Computed values

Formula; Case; Functional; CO adsorption energy with the functional used in this calculation [eV]; Intramolecular bond distance in adsorbed CO [Å]
α-PbO2-type MgF2; (110) face; r²SCAN; -0.49; 1.122